Simulation summary

a learned potential, which relaxed it where DFT didn't gives Ni2BH (Cmcm) a volume after relaxation with a machine-learning potential only of 7.28 Å³/atom, a formation energy after relaxation with a machine-learned potential only of -0.080 eV atom⁻¹ and a ΔE_hull from MLFF-only structural relaxation of 138 meV per atom.

hybrid DFT (HSE06) gives TeSeO4 (Ima2) a calculated E_g of 4.19 eV.

r²SCAN+rVV10 predicts that BaBe4F10 (I-4) has a ρ of 2.60 g/cc and a cohesive energy E_c of 5.34 eV atom⁻¹.

DFT (r2SCAN) gives CaThH6 (R-3m) a magnetization M of 0.00 μB per atom.